| compound | space group | case | method | result | expt. |
|---|---|---|---|---|---|
| Sc2S3 | C2/m | - | DFT-r2SCAN | cell parameter a 6.402 Å; lattice parameter b 11.07 Å; lattice parameter c 6.370 Å; volumetric mass density 2.905 g/cm^3; mean NN distance 2.557 Å; lattice parameter β (conventional cell) 109.6 degrees | Sc2S3 (Sc2S3 type, orthorhombic, Fddd): density = 2.89 g/cm³ (298 K) |
| C<sub>3</sub>Cd<sub>2</sub>N<sub>6</sub>Zn | C2/m | biaxial ε<sub>∥</sub> = +1%, (010) plane | DFT-r2SCAN | cell parameter a 6.026 Å; lattice parameter b 10.23 Å; lattice parameter c 5.226 Å; volumetric mass density 4.578 g/cm^3; mean NN distance 1.499 Å; minimum first-shell coordination distance d<sub>min</sub> of Cd 2.364 Å | - |
| intermetallic Pd<sub>5</sub>Ag<sub>3</sub> | Cmmm | - | DFT-r2SCAN | cell parameter a 7.881 Å; lattice parameter b 8.087 Å; lattice parameter c 3.946 Å; volumetric mass density 11.30 g/cm^3; mean NN distance 2.787 Å; minimum first-shell coordination distance d<sub>min</sub> of Ag 2.784 Å | - |
| HgSn2ZnTe4 | C2/m | - | DFT-PBEsol | cell parameter a 14.11 Å; lattice parameter b 4.249 Å; lattice parameter c 7.494 Å; volumetric mass density 7.632 g/cm^3; mean NN distance 2.939 Å; lattice parameter β (conventional cell) 100.9 degrees | - |
| As<sub>4</sub>Ge<sub>2</sub>HgMg | I-4 | +1.2% uniaxial strain parallel to [001] | DFT-r2SCAN | cell parameter a 5.938 Å; lattice parameter c 11.37 Å; volumetric mass density 5.547 g/cm^3; mean NN distance 2.492 Å; minimum first-shell coordination distance d<sub>min</sub> of As 2.446 Å; longest As bond length in the first coordination shell 2.654 Å | - |
| barium zinc oxide | R-3m | at 3 gigapascals | DFT-PBEsol | cell parameter a 3.969 Å; lattice parameter c 18.11 Å; volumetric mass density 4.731 g/cm^3; mean NN distance 1.961 Å; minimum first-shell coordination distance d<sub>min</sub> of O 1.740 Å; longest O bond length in the first coordination shell 1.740 Å | - |
| intermetallic Y<sub>2</sub>Pt<sub>2</sub>Zn | Immm | - | DFT-r2SCAN | cell parameter a 4.338 Å; lattice parameter b 5.686 Å; lattice parameter c 8.318 Å; volumetric mass density 10.25 g/cm^3; mean NN distance 2.741 Å | - |
| CaCl<sub>2</sub>N<sub>2</sub> | C2/m | biaxial ε<sub>∥</sub> = +0.8%, (001) plane | HSE06+D3 | cell parameter a 7.164 Å; lattice parameter b 4.134 Å; lattice parameter c 9.134 Å; volumetric mass density 1.725 g/cm^3; mean NN distance 2.095 Å; minimum first-shell coordination distance d<sub>min</sub> of N 1.102 Å | - |
| PtClBr3 | #9 | - | r2SCAN+D3(BJ) | cell parameter a 7.270 Å; lattice parameter b 14.30 Å; lattice parameter c 6.333 Å; volumetric mass density 5.786 g/cm^3; mean NN distance 2.404 Å; lattice parameter β (conventional cell) 124.9 degrees | - |
| indium gallium aluminum antimonide In<sub>2</sub>GaAl<sub>2</sub>Sb<sub>5</sub> | R3m | at 1 gigapascals | DFT-r2SCAN | cell parameter a 4.438 Å; lattice parameter c 54.47 Å; volumetric mass density 5.158 g/cm^3; mean NN distance 2.692 Å; minimum first-shell coordination distance d<sub>min</sub> of Ga 2.650 Å; longest Ga bond length in the first coordination shell 2.695 Å | - |
| HoCo3B2 | P6/mmm | - | DFT-PBEsol | cell parameter a 4.929 Å; lattice parameter c 2.970 Å; volumetric mass density 9.654 g/cm^3; mean NN distance 2.188 Å; minimum first-shell coordination distance d<sub>min</sub> of B 2.057 Å; longest B bond length in the first coordination shell 2.057 Å | a = 5.026 Å (298 K) |
| gold tin bismuth antimonide Au<sub>3</sub>Sn<sub>6</sub>BiSb<sub>2</sub> | C2/m | - | DFT-r2SCAN | cell parameter a 7.356 Å; lattice parameter b 12.73 Å; lattice parameter c 7.123 Å; volumetric mass density 9.312 g/cm^3; mean NN distance 2.886 Å; lattice parameter β (conventional cell) 110.1 degrees | - |
| wurtzite cadmium(II) sulfide | - | - | DFT-r2SCAN | cell parameter a 4.164 Å; lattice parameter c 6.766 Å; volumetric mass density 4.723 g/cm^3; mean NN distance 2.544 Å; mean bond length at the Cd site for 4-fold coordination 2.546 Å | a = 4.135, c = 6.712 Å (wurtzite, 298 K, X-ray diffraction), density = 4.8261 g/cm³ (greenockite, X-ray) |
| CaMg5Se6 | C2/m | -1% biaxial strain in the (100) plane | DFT-r2SCAN | cell parameter a 6.831 Å; lattice parameter b 11.67 Å; lattice parameter c 6.732 Å; volumetric mass density 4.162 g/cm^3; mean NN distance 2.699 Å; minimum first-shell coordination distance d<sub>min</sub> of Ca 2.858 Å | - |
| BeZn5SSe5 | Pm | at 1 GPa | DFT-r2SCAN | cell parameter a 6.746 Å; lattice parameter b 3.898 Å; lattice parameter c 9.560 Å; volumetric mass density 5.038 g/cm^3; mean NN distance 2.337 Å; minimum first-shell coordination distance d<sub>min</sub> of Be 2.156 Å | - |
| wurtzite zinc telluride | - | - | DFT-r2SCAN | cell parameter a 4.313 Å; lattice parameter c 7.096 Å; volumetric mass density 5.606 g/cm^3; mean NN distance 2.647 Å; minimum first-shell coordination distance d<sub>min</sub> of Te 2.647 Å; longest Te bond length in the first coordination shell 2.651 Å | a = 4.31, c = 7.09 Å (hexagonal high-temperature form, high-temperature form, above 430 C); ZnTe (F-43m): density = 5.72 g/cm³ |